First-principles data

Crystal & System & Functional & Remark & Optimal packing density in terms of energy per molecule, comparing 1.84 and 3.69 [molecules/nm²] \\
\hline
clean (001) surface of monoclinic WO$_3$ & ordered monolayer of the phosphonic acid C11H23O3P (R-PO(OH)2 → RPO3H* + H*, R = undec-10-enyl, H* on a surface anion) & r2SCAN+rVV10 on rev-vdW-DF2 geometries & this kind of calculation missed its lab check; at one density or more, protons moved, so the layer isn't quite the equation's product & 1.84 \\